Calculated properties

When a fluorine–fluorine defect pair (F_O–F_O) in theta-aluminum(III) oxide (charge +1, spin 1/2, on the O site with 3 Al at a mean 1.83 Å and the O site with 3 Al at a mean 1.79 Å, about C1 symmetry, nucleus: O with 3 Al at 1.76 to 1.88 Å, 3.07 Å from the atom with the most spin) is calculated with hybrid DFT (HSE06) (remark: this charge is never the stable one), the site-projected net spin of p character (PAW sphere) is 0.019 electrons.

We ran hybrid DFT (HSE06) on a zinc–iron defect pair (Zn_Ga–Fe_Ga) in beta-gallium sesquioxide (No. 12) (charge 0, spin 2, on the Ga site with 4 O at a mean 1.84 Å and the Ga site with 6 O at a mean 2.00 Å, about C1 symmetry, nucleus: O with 3 Ga at 1.86 to 2.06 Å and 1 Fe at 2.13 Å, 2.13 Å from the atom with the most spin) and found that its site-projected net spin of p character (PAW sphere) is 0.048 electrons.